According to RPBE//rev-vdW-DF2, the dissociation of adsorbed CHCHO into adsorbed C2H2 and O on Ru(0001) (remark: not checked against measurements) has a reaction energy (each species adsorbed separately) of -0.88 eV.
At the rev-vdW-DF2//r2SCAN+rVV10 level, the reaction O-H* + Ru(tmm)(CO)3 → O-Ru(CO)3(tmm·H)* (Ru(tmm)(CO)3 = tricarbonyl(trimethylenemethane)ruthenium) at a full inhibitor layer of acetylacetone (enol) (bound by Hacac + OH* → C5H7O2* + H2O; 2.8 per nm²), less one molecule per cell, on wurtzite-type CoO(0001) surface with a bridging OH coverage of 5.7 nm⁻² (model of the native oxide of Co) (A = 1.40 nm² per cell) (remark: not checked against measurements; other bonds change too; this method nearly closes the oxide's gap) shows a reaction energy (from the separated reactants to the adsorbed products) of -0.37 eV.
According to rev-vdW-DF2 on r2SCAN+rVV10 geometries, the reaction Si-C + HF → Si-F + H-C of one molecule with one Si-C bond in amorphous SiBCN with 8 at.% H (Si28B24N54C8H10 model) (scission of one typical 2.01 Å bond, first shell of attacked Si: 2 N + 2 C, of departing C: 4 Si, Si–C–Si angles involving this bond 91°, 115° and 117°) (remark: the same calculation in r2SCAN+rVV10 missed its lab check on reaction energies; the glass is a bond-switching model; this glass's gap and easiest reactions may be those of defects; the molecule splits at another bond first) has a reaction energy (from the free gas and the empty glass, negative if favourable) of 0.47 eV.
According to rev-vdW-DF2//r2SCAN+rVV10, the reaction [CHO2]* + HfCp(NMe2)3 → NMe2* + [CHO2]Hf(C5H5)(NMe2)2* (HfCp(NMe2)3 = (cyclopentadienyl)tris(dimethylamido)hafnium) at a full inhibitor layer of HCOOH (bound by HCOOH → CHO2* + ½ H2; 7.4 per nm²), less one molecule per cell, on bare W(110) surface (A = 1.48 nm² per cell) (remark: not checked against measurements) has a reaction energy (from the separated reactants to the adsorbed products) of -0.21 eV.
At the rev-vdW-DF2 level, the surface reaction Al(C2H5)2* + TaBr5* ⟶ Al(C2H5)2Br* + TaBr4* on the Al-terminated Al3Ta(110) slab (remark: this method puts whole depositions too far uphill) shows a reaction energy (each species adsorbed separately) of -1.60 eV.
At the r2SCAN+rVV10//rev-vdW-DF2 level, the elementary step Al(C2H5)I* + * → Al(C2H5)* + I* on Al3Ti(110) with Al termination (remark: this method puts whole depositions too far uphill) shows a reaction energy (each species adsorbed separately) of 0.13 eV.
According to optB88-vdW//rev-vdW-DF2, the reaction cyclo[CH2CHCHCHCHCH]* → C6H6* + H* on Si-terminated Mo5Si3(110) (remark: not checked against measurements) has a reaction energy (each species adsorbed separately) of -0.06 eV.
At the optB88-vdW//rev-vdW-DF2 level, loss of a C atom from CCCC* to the Si-terminated TaSi2(10-12) surface, leaving CCC* + C* (remark: not checked against measurements; the surface itself rearranges) shows a reaction energy (each species adsorbed separately) of 0.45 eV.